Simulation summary

* Pt4Cu3Ge (space group P4/mmm), (104) surface, slab: large: r2SCAN meta-GGA r²SCAN adsorption energy of H$_2$O -0.42 eV, r²SCAN adsorption energy of NH$_3$ -0.97 eV, E$_{ads}$(H$_2$O) − E$_{ads}$(NH$_3$) (r2SCAN) 0.548 eV
* MoFeB (210) surface (space group Pnma, No. 62): r2SCAN meta-GGA r²SCAN adsorption energy of H$_2$O -0.88 eV, r²SCAN adsorption energy of NH$_3$ -1.30 eV, E$_{ads}$(H$_2$O) − E$_{ads}$(NH$_3$) (r2SCAN) 0.418 eV